First-principles data

When ordered Ge₁.₅Si₁.₅N₄ in C2 is calculated with HSE06@PBE, the theoretical energy band gap is 4.52 eV.
We ran HSEsol on a two-dimensional structure of ordered PtS₁.₅Se₀.₅ and found that its theoretical energy band gap is 2.35 eV.
We ran optB88-vdW on Sn₂GeTe₃ in P3̄m1 (-1% biaxial strain in the (11-20) plane) and found that its theoretical energy band gap is 0.00 eV.
We ran LAK on the Ru-Bi compound RuBi₂ in Pnnm (remark: doubtful: the gap is so narrow that the bands may be crossed or inverted) and found that its theoretical energy band gap is 0.10 eV.
We ran DFT-PBE on ordered MgSe₀.₂₅Te₀.₇₅ in P3m1 (+0.5% biaxial strain in the (0001) plane) and found that its theoretical energy band gap is 1.96 eV.
We ran HSEsol on a two-dimensional structure of MoSeTe (+1.2% biaxial strain in its plane) and found that its theoretical energy band gap is 1.81 eV.
We ran HSEsol on In5GaAs6 in P31m and found that its theoretical energy band gap is 0.37 eV.
When CdZnTe2 in R3m (-4.5% biaxial strain in the (0001) plane) is calculated with HSE06@PBE, the theoretical energy band gap is 1.45 eV.